{"formula": "junction between Ga₀.₉₃₇₅Al₀.₀₆₂₅N and Ga₀.₀₆₂₅Al₀.₉₃₇₅N, strained to AlN (0001)", "xc": "HSE06+SOC", "electron barrier from the first layer into the second [eV]": 1.215, "computed first layer's gap [eV]": 3.453, "computed second layer's gap [eV]": 5.474}